Computed values

crystal, space group, method, remark, heat of formation [eV/atom]
MgSc₃O, Pmmm, SevenNet-l3i5 (machine-learned potential), doubtful: it relaxed to a cell whose proportions differ from the given one's by over 8%, -1.3